{"formula": "Na2SiAsP", "sg": "Ima2, #46", "xc": "PBEsol+D3", "me* [m0]": 0.58}
{"formula": "CdGeTeO6", "sg": "P312, #149", "xc": "HSE06", "volume [Å^3/atom]": 12.0}
{"formula": "NiCu5Sn2", "sg": "Pmm2, #25", "xc": "mBEEF", "DOS near EF (about ±0.2 eV) [states/eV per atom]": 0.333}
{"formula": "Sc2SiSe", "sg": "R-3m, #166", "case": "+1.5% uniaxial strain along [11-20]", "xc": "r2SCAN", "calculated electronic band gap [eV]": 0.00}